First-principles data

reaction Mo(N(CH3)2)4* + O* → Mo(CH3NCH2)(N(CH3)2)3* + OH* on Mo(321)
functional: RPBE//rev-vdW-DF2
reaction barrier referenced to the separately adsorbed reactants: 0.64 eV

5-atom rhodium cluster adsorbed on the α-cristobalite SiO2(101) surface bearing 2.4 trimethylsiloxy and 2.4 OH groups per nm², lowest form found, unreacted with the surface
functional: rev-vdW-DF2
remark: the same calculation in r2SCAN+rVV10 missed its lab check; may include a change of the surface itself; an atom lies within the surface; rests on an intact structure that is metastable against reacting with the surface
per-atom energy with the bulk metal as zero: 2.69 eV
binding energy per atom relative to free atoms (positive = bound): 3.43 eV
splitting energy into 3-atom + 2-atom adsorbed clusters: 3.38 eV

freestanding (011)-oriented ZrO2 thin film 8 cation layers thick, cut from the ferroelectric orthorhombic Pca2_1 phase, polar axis c, with 1 × (NH2⁻ added on the positive face and H⁺ added on the negative face) per 38 Å² cell
functional: one-shot HSE06 on r2SCAN+rVV10 orbitals and geometries
remark: not checked against measurements
γ_surf (mean of both faces, relative to the crystal and free NH3 at 0 K): 1.19 J/m2
relative energy (references: bulk monoclinic P21/c and free NH3, 0 K): 414.2 meV per cation
parent bulk phase energy with the monoclinic (P21/c) bulk set to zero: 62.4 meV per cation

reaction CHCHC* → C2H2* + C* on Si-terminated hexagonal MoSi2(10-11)
functional: optB88-vdW//rev-vdW-DF2
remark: not checked against measurements
reaction energy with each species adsorbed separately: 0.22 eV

amorphous InGaZnO4 of low density (5.24 g/cm³), O atom (of those within 4 Å) whose 1s level changes most at an O vacancy (charge +2)
functional: DFT-r2SCAN
remark: such values missed their lab check; a learned potential made the glass; some sites aren't minima in HSE06; most sites include a lasting rearrangement of the glass
mean magnitude of the ¹⁷O quadrupolar coupling constant C_Q over the 3 sites coordinated by 2 In and 1 Zn: 4.17 MHz
mean magnitude of the ¹⁷O quadrupolar coupling constant C_Q over the 3 sites coordinated by 2 In and 2 Zn: 2.70 MHz
size of the quadrupole coupling C_Q of ¹⁷O (mean over the 5 sites where it's bonded to 1 In, 1 Ga and 1 Zn): 5.91 MHz

interstitial H near the interface of HfO2 on In-terminated InP(001), 1.5 Å into the InP from interface 2, the lower cation-terminated (001) face of InP against HfO2, bonded to 1 P at charge +1, bonded to 1 P at charge -1
functional: DFT-HSE06
remark: one site in one model; one charge is only metastable; this method missed its lab check; includes rebonding
mass-weighted displacement ΔQ between charge states +1 and -1: 13.0 amu^½ Å

gaseous GeMe, name: methylgermanium
functional: binary-encounter-Bethe (BEB) theory on Hartree-Fock orbitals with an ωB97M-V threshold
remark: not checked against measurements
peak electron-impact TICS: 7.52 Å²
electron kinetic energy at the ionisation cross-section peak (E_peak): 55 eV

pristine monoclinic HfO2(-111), C atom (bonded to 2 H, C and Ga; C-C 1.53 Å, C-Ga 2.00 Å) of intact adsorbed GaEt3, coverage 0.76 per nm²
functional: r2SCAN+rVV10
smallest bonded C–H distance: 1.09 angstrom
length of the longest carbon–hydrogen bond: 1.10 angstrom
height h above the top non-H atom of the adsorbate-free slab: 1.9 angstrom

cod adsorbed on Pt(111), cod: 1,5-cyclooctadiene
functional: rev-vdW-DF2
remark: this method missed its lab check
ΔE_ads (negative for stable adsorption): -2.21 eV
formation energy (reference species: CH4(g), H2(g)): 5.98 eV

alpha-aluminum oxide, rhodium in an interstitial position, net spin 0 μB at charge +3 and 1 μB at charge +2, in a metastable form at charge +2
functional: DFT-r2SCAN
remark: such barriers missed their lab check, and real ones can be far lower
non-radiative electron-capture barrier by Marcus theory, starting from charge state +3: 1.19 eV
classical barrier for hole capture at charge state +2 (configuration-coordinate diagram): 0.46 eV
Marcus barrier for hole capture in charge state +2: 0.36 eV

substitutional Fe on the Mo site in freestanding 2H-MoSe2 monolayer
functional: rev-vdW-DF2
remark: its spin or shape changed in this method; such values missed their lab check
(1+/2+) double donor level above the valence band: -0.48 eV
(1+/2+) double donor level below the conduction band: 1.97 eV
ε(+2/+1) − E_vac: -6.01 eV
(0/1+) donor level above the valence band: 0.34 eV
(0/1+) donor level below the conduction band: 1.16 eV
ε(+1/0) − E_vac: -5.20 eV

interstitial C at the Σ5 (310)[001] symmetric tilt grain boundary in θ-CuAl2, one solute atom per 0.91 nm²
functional: DFT-r2SCAN
remark: not checked against measurements
ground-state-site segregation energy from an interstitial site in bulk CuAl2 (negative if energetically favourable): -0.29 eV

loss of one F atom from adsorbed AlF3 to the surface, forming AlF2* and F*, on Al-terminated Al3Ta(110)
functional: rev-vdW-DF2
Al-F bond length in the transition state (breaking bond): 2.55 angstrom
abs(ν_imag) at the TS, rigid slab: 122 cm-1
net QTAIM charge on the adsorbate in the transition state: -1.28 e
ΔZPE‡ (forward): -0.03 eV

non-crystalline In–Ga–Zn oxide with [In]:[Ga]:[Zn] = 1:3:2, H atom (of a hydroxyl; nearest O at 0.966 and 2.44 Å; its O has Ga at 1.96 Å (which has 5 O), Zn at 2.21 Å (5 O)) at interstitial H (charge -1; as a hydroxyl; nearest metals Ga at 2.4 Å, Zn at 2.6 Å, In at 2.9 Å, Zn at 3.0 Å and Zn at 3.0 Å)
functional: LAK on r2SCAN geometries
remark: such values missed their lab check, which had only other elements; a learned potential made the glass; metals trap two of the electrons, and in HSE06 such forms are almost never as stable as charge +1; includes a lasting rearrangement of the glass
²H quadrupole coupling C_Q (eQV_zz/h): 0.299 MHz
quadrupolar asymmetry parameter ηQ: 0.09

AlMe3 adsorbed on Co(0001), with a full layer of H in fcc hollows, coverage 1.19 per nm², intact
functional: r2SCAN+rVV10
remark: not checked against measurements
binding energy relative to ½ Al2Me6(g) (negative = more stable than the free dimer): -0.03 eV

HF2⁻ pathway for Si–O cleavage of the SiO_xN_y model cluster Si(NHSiH3)(OSiH3)(OH)-OSiH3 in water, 3 further explicit waters, etchant at 1 mol/L, associative path
functional: LC-ωPBE-D3(BJ)/SMD//B3LYP-D4
remark: this method missed its lab check; in ωB97M-V/SMD it lies below a neighboring minimum, so is no barrier from that side; the vibrations don't confirm a saddle
free energy of the hydrogen-transfer transition state TS2 with respect to the isolated reactants at 25 °C: 36.8 kJ/mol

thermal ALD, film: CoAl, starting surface: CoAl(110), mixed Al/Co termination, pulse sequence: CoH(PF3)4, Al(CH3)3, doses: 10 Pa for 2 s then 100 Pa for 10 s, with 5 s purges
functional: a mean-field microkinetic model on optB88-vdW//rev-vdW-DF2 (worse than guessing on published processes)
remark: this model missed its lab check; growth from the precursor alone may be false; no growth of CoAl, with solid AlF3 favoured; that may be false, as this functional puts deposition too far uphill; not yet steady
net number of Al atoms deposited per unit area per cycle at 200 °C: 0.00 atoms/nm²
net number of Co atoms deposited per unit area per cycle at 200 °C: 0.016 atoms/nm²

reaction 1.321 NbSi2(s) + NbBr5(g) → 0.4643 Nb5Si3(s) + 5/4 SiBr4(g)
functional: rev-vdW-DF2
remark: this method missed its lab check, putting depositions too far uphill
reaction energy without zero-point or thermal corrections: -0.17 eV
ΔG_rxn (200 °C, each gas at 1 bar): -0.28 eV
ΔG_rxn (300 °C, each gas at 1 bar): -0.30 eV
ΔG_rxn (400 °C, each gas at 1 bar): -0.32 eV

Zr5NiSb3 (No. 193), r2SCAN structure
functional: DFT-HSE06
average carrier speed at the Fermi level: 4.25 ×10⁵ m/s

Si3H8 adsorbate on the silicon-terminated (111) face of C54-structured TiSi2 already covered by 8.8 additional silicon atoms per square nanometer, 1.36 nm² cell
functional: r2SCAN+rVV10//rev-vdW-DF2
remark: the same calculation in rev-vdW-DF2 missed its lab check on clean surfaces
ΔE_ads (negative for stable adsorption): -0.47 eV

O vacancy in the vicinity of the a-SiO2/a-Al2O3 interface, 2.6 Å into the amorphous Al2O3 from interface 1, at a site bonded to 3 Al
functional: DFT-r2SCAN
remark: one site in one model; not converged with the cell's size; the same calculation in HSE06 missed its lab check
spacing of the (q/q−1) and (q+1/q) charge transition levels, U_eff = ε(q/q−1) − ε(q+1/q), at q = -1: -0.91 eV

freestanding (001)-oriented Hf0.5Zr0.5O2 thin film 6 cation layers thick, cut from the ferroelectric orthorhombic Pca2_1 phase, polar axis c, Hf and Zr in alternate planes, 1×2 cell, with 1 × (O²⁻ added on the positive face and O²⁻ taken off on the negative face) per 53 Å² cell
functional: r2SCAN+rVV10
remark: not checked against measurements; it may have no barrier to the lower form; only metastable
cation interlayer distance d_1,2, counted from the positive polar face: 2.562 angstrom
cation interlayer distance d_2,3, counted from the positive polar face: 2.497 angstrom
cation interlayer distance d_3,4, counted from the positive polar face: 2.504 angstrom
cation interlayer distance d_4,5, counted from the positive polar face: 2.542 angstrom
cation interlayer distance d_5,6, counted from the positive polar face: 2.710 angstrom

isolated Zn⁰–Se⁰ atom pair, lowest electronic state found, relative to the separate atoms
functional: scalar-relativistic Hartree-Fock
remark: not checked against measurements
interatomic potential energy U(r) at r = 1.2 Å: 41.52 eV
interatomic potential energy U(r) at r = 1.3 Å: 26.80 eV
interatomic potential energy U(r) at r = 1.4 Å: 17.26 eV
interatomic potential energy U(r) at r = 1.5 Å: 10.96 eV
interatomic potential energy U(r) at r = 1.6 Å: 6.794 eV
interatomic potential energy U(r) at r = 1.8 Å: 2.318 eV

Ru–ring bond cleavage in Ru(cyclo[C(CHCH3)CHCHCHCHCH])(CH2CHCHCH2)* on Ru(10-11) to give adsorbed Ru(CH2CHCHCH2) and adsorbed cyclo[C(CHCH3)CHCHCHCHCH]
functional: rev-vdW-DF2
remark: this method missed its lab check; a bond is so stretched that an adsorbate may be little more than its pieces; no saddle, and the path may rise further
energy barrier of the proposed pathway from the adsorbed reactant: 0.14 eV